{"formula": "Si4Se5O", "sg": "C2/m", "xc": "WC", "density of states within about 0.2 eV of the Fermi energy [states/eV per atom]": 0.323}
{"formula": "BaAuLiGe2", "sg": "I-4m2", "xc": "r2SCAN", "density of states within about 0.2 eV of the Fermi energy [states/eV per atom]": 0.402}
{"formula": "MgTi2B6", "sg": "P6/mmm", "xc": "PBEsol", "density of states within about 0.2 eV of the Fermi energy [states/eV per atom]": 0.202}
{"formula": "Cu2ZnSi2", "sg": "C2/m", "xc": "PBEsol", "density of states within about 0.2 eV of the Fermi energy [states/eV per atom]": 0.286}
{"formula": "Ba2Ag2Pd2Sb3", "sg": "I-4m2", "xc": "LDA", "density of states within about 0.2 eV of the Fermi energy [states/eV per atom]": 0.219}
{"formula": "Zr3S4Te2", "sg": "P3m1", "case": "at 3 GPa", "xc": "vdW-DF2", "density of states within about 0.2 eV of the Fermi energy [states/eV per atom]": 0.259}
{"formula": "CdTe", "sg": "I4/mmm", "xc": "r²SCAN+rVV10", "density of states within about 0.2 eV of the Fermi energy [states/eV per atom]": 0.238, "average electron speed at the Fermi level [10⁵ m/s]": 4.439}
{"formula": "Ca2MgPt4Ge3", "sg": "P-4m2", "xc": "LDA", "density of states within about 0.2 eV of the Fermi energy [states/eV per atom]": 0.586}
{"formula": "IrCu4Al5", "sg": "C2/m", "xc": "HISS", "density of states within about 0.2 eV of the Fermi energy [states/eV per atom]": 0.215}
{"formula": "WMoRuNi", "sg": "Pmm2", "case": "+1.6% uniaxial strain along [010], other dimensions held", "xc": "AM05", "density of states within about 0.2 eV of the Fermi energy [states/eV per atom]": 0.969, "average electron speed at the Fermi level [10⁵ m/s]": 3.463, "E_strain [meV atom⁻¹]": 5.513, "σ (uniaxial, tension positive) [GPa]": 7.830}
{"formula": "MgPtNiIn", "sg": "F-43m", "xc": "rSCAN", "density of states within about 0.2 eV of the Fermi energy [states/eV per atom]": 0.493, "average electron speed at the Fermi level [10⁵ m/s]": 6.992}
{"formula": "Cu3Sn2Sb", "sg": "P4/mmm", "xc": "LDA", "remark": "doubtful", "density of states within about 0.2 eV of the Fermi energy [states/eV per atom]": 0.378}
{"formula": "UPt2", "sg": "Cmcm", "xc": "HSE06", "density of states within about 0.2 eV of the Fermi energy [states/eV per atom]": 0.493, "spin polarization around the Fermi energy [%]": 1.33, "largest local spin magnetic moment μ_spin [Bohr magnetons]": 1.960}
{"formula": "LuGa2Al2", "sg": "I4/mmm", "xc": "AM05", "density of states within about 0.2 eV of the Fermi energy [states/eV per atom]": 0.393}
{"formula": "BaAgCl6", "sg": "R-3m", "xc": "v2-sregTM", "density of states within about 0.2 eV of the Fermi energy [states/eV per atom]": 0.353}
{"formula": "PdPt2NiGe2", "sg": "P3m1", "xc": "WC", "density of states within about 0.2 eV of the Fermi energy [states/eV per atom]": 0.379}
{"formula": "Pt2SnSi2", "sg": "P6_3/mmc", "xc": "LDA", "density of states within about 0.2 eV of the Fermi energy [states/eV per atom]": 0.295}
{"formula": "MAX-phase Zr2InN", "xc": "LDA", "density of states within about 0.2 eV of the Fermi energy [states/eV per atom]": 0.412}
{"formula": "Mg2CoZn3", "sg": "R-3m", "xc": "r2SCAN", "density of states within about 0.2 eV of the Fermi energy [states/eV per atom]": 0.481}
{"formula": "Li4Cu5", "sg": "I4/mmm", "xc": "SG4", "density of states within about 0.2 eV of the Fermi energy [states/eV per atom]": 0.293}
{"formula": "PtGe", "sg": "P6_3/mmc", "xc": "TPSS", "density of states within about 0.2 eV of the Fermi energy [states/eV per atom]": 0.435, "average electron speed at the Fermi level [10⁵ m/s]": 8.498}
{"formula": "NbWCN", "sg": "P3m1", "case": "at 9 GPa", "xc": "PBEsol", "density of states within about 0.2 eV of the Fermi energy [states/eV per atom]": 0.447}
{"formula": "InHf5N4", "sg": "C2/m", "xc": "r2SCAN", "density of states within about 0.2 eV of the Fermi energy [states/eV per atom]": 0.559}
{"formula": "VNi2Ga", "sg": "P4/mmm", "xc": "MS2", "density of states within about 0.2 eV of the Fermi energy [states/eV per atom]": 0.899, "average electron speed at the Fermi level [10⁵ m/s]": 3.100}